MgSnO2 (P21/m), (010) surface, 5.3 Å film
functional: DFT (PBEsol)
IP: 4.5 eV

MnCuIn4 (I422)
functional: DFT (PBEsol)
remark: not the ground state
V/N: 20 Å^3/atom